Calculations on a two-dimensional crystal of InSe (uniaxial strain of +2% parallel to the shortest primitive vector) with DFT-PBEsol yield a mean electron mass of 0.32 electron masses.
Calculations on tetragonal Cd<sub>2</sub>SeS (P-4m2, #115) (+1% [100] uniaxial strain) with DFT-PBEsol yield a lowest optical phonon at the zone centre (negative if imaginary) of 47.24 cm⁻¹.
With GW (G0W0@PBE), we obtain for trigonal ZrHfSSe<sub>3</sub> (P3m1, #156) a theoretical smallest direct gap of 1.672 eV.
With DFT-PBEsol, we obtain for rhombohedral Al<sub>5</sub>AsSb<sub>4</sub> (R3m, #160) a volume of 28.0 Å³ per atom.